Computed values

Crystal; Symmetry; Theory; Heat of formation [eV atom⁻¹]
CsPbBr₂Cl; P4/mmm; PET-OMat-S+D3(BJ) (machine-learned potential); -1.62
TaRu₂Al; P4/mmm; PBE; -0.66